Formula	System	Method	Remark	Result
SiO2 on Si(001) under 1.5% biaxial tension	Si atom (bonded to 3 O at 1.64 to 1.65 Å and 1 Si at 2.43 Å; 1.3 Å into the amorphous SiO2 from the interface) in a stack	r²SCAN ΔSCF on HSE06 geometries	atoms' shifts narrowly missed their lab check; one small model of the interface; the frozen core made Si's shifts 12% too large in test molecules; includes this model's interface dipole	ΔEB(Si 2p) referenced to the average line position inside the silicon 3.18 eV
c-silicon	substitutional Ir, charge -1, atom: Si with 3 Si at 2.33 Å and 1 Ir at 2.34 Å, 2.3 Å from the defect	r²SCAN ΔSCF	such values missed their lab check; one k-point can split like atoms by about 0.3 eV; the frozen core may make Si's shifts 10 to 20% too large	ΔEB(Si 2p) relative to the perfect crystal -1.02 eV; initial-state contribution to the Si 2p core-level shift relative to the perfect crystal -0.98 eV; final-state contribution to the Si 2p core-level shift relative to the perfect crystal -0.04 eV